PET-OMAD-S (machine-learned potential) gives LaCd<sub>4</sub>Ba [F-43m] (uniaxial strain ε = +1.5% along [001]) a volume of 26.8 Å3/atom.